HSE06 hybrid DFT gives wurtzite GaN with Mg on 12.5% of the cation sites and compensating vacancies on 4.17% of the N sites (stress-free, one quasi-random Ga42Mg6N46 cell) (remark: this method missed its lab check) a calculated energy gap (counting any defect levels) of 1.62 eV.
HSE06 on r2SCAN+rVV10 geometries predicts that wurtzite AlN with Y on 16.7% of the cation sites ((0001) film at -2% biaxial strain, one quasi-random Al40Y8N48 cell) (remark: this method missed its lab check) has a calculated energy gap (counting any defect levels) of 4.70 eV.
HSE06 on r2SCAN+rVV10 geometries gives polar orthorhombic HfO₂ (space group 29) with cation-site Mg at 3.12% and compensating O vacancies on 1.56% of the O sublattice ((001) film with ε_xx = ε_yy = +3% in the film plane, one Hf₃₁MgO₆₃ SQS supercell, homogeneous reversal via space group Pbcm, O atoms traversing the cation planes) a calculated energy gap (at the transition state) of 4.70 eV.
HSE06 hybrid DFT gives Cd-doped tetragonal (P42/nmc) ZrO₂ with Cd on 6.25% of cation sites and compensating vacancies on 3.12% of O sites (zero pressure, one Zr₃₀Cd₂O₆₂ SQS) (remark: not checked against measurements; the tetragonal cell is distorted, and is tetragonal only on average) a calculated energy gap (counting any defect levels) of 5.23 eV.
DD-PBE0 on r2SCAN+rVV10 geometries predicts that anatase TiO₂:Sn (3 Sn_Ti per 8 f.u.) (single SQS, zero stress, space group P2) (remark: not checked against measurements) has a calculated energy gap of 4.10 eV.
DFT (PBEsol) gives Gd-doped layered hexagonal GaN (16.7% of cation sites, layers held flat) (epitaxially strained to the (0001) plane of the wurtzite phase at 0% biaxial strain, single Ga₄₀Gd₈N₄₈ SQS) (remark: the same calculation in HSE06 missed its lab check; 4f levels left out) a calculated energy gap (counting any defect levels) of 1.59 eV.
DFT (PBEsol) predicts that wurtzite AlN co-doped with Sr (25% of cation sites) and Ti (25% of cation sites) (zero pressure, one Al₂₄Sr₁₂Ti₁₂N₄₈ SQS) (remark: the same calculation in HSE06 missed its lab check) has a calculated energy gap (counting any defect levels) of 1.26 eV.
DFT-LDA gives wurtzite Al0.75Sc0.25N with La on 16.7% of the cation sites ((0001) film at +3% biaxial strain, one quasi-random Al28Sc12La8N48 cell) (remark: the same calculation in HSE06 missed its lab check) a calculated energy gap (counting any defect levels) of 1.99 eV.